DFT results

At the HSE06 at r2SCAN's lattice level, the Mg_Ga–O_P center in zinc-blende GaP (F-43m, #216) (charge -2, Cs symmetry, local vibrational mode: the highest of 4) shows a vibrational wavenumber in the harmonic approximation using a cell with 64 sites and a single k point of 561 cm-1.

At the HSE06 at r2SCAN's lattice level, the Si_C–Si_C center in 4H-SiC (4H polytype, charge 0, Cs symmetry, local vibrational mode: the highest of 5, in a phonon gap) (remark: its lab check passed, but had no case like this) shows a harmonic vibrational frequency of 690 cm-1.

At the DFT-PBEsol level, the band of the O-H stretch of hydrogen-bonded OH bonded to two Al (2 modes per cell) at the reacting site after the step O-SiMe3* + TiCl4 → O-TiCl3* + SiMe3Cl (earlier: SiMe3(NMe2) binds at O-H and loses NMe2 as HNMe2) on surface-hydroxylated α-Al2O3(0001) with bridge-bonded OH at an areal density of 15.3 nm⁻² (lateral cell size 1.4 nm²) (remark: such values missed their lab check in r2SCAN+rVV10; the product may have lower forms) shows an intensity-weighted mean harmonic frequency of 3530 cm-1.

According to DFT-PBEsol, the band of the symmetric Mo-C stretch of CH2 bonded to C and two Mo (mixed with the skeletal bend at CH2 bonded to C and three Mo; one mode per cell) at the reacting site after the step Et* → CH2=CH2* + H* (earlier: Et is adsorbed alone) on clean Mo(110) surface (lateral cell size 1.1 nm²) (remark: such values missed their lab check in r2SCAN+rVV10; the product may have lower forms) has a harmonic frequency of 492 cm-1.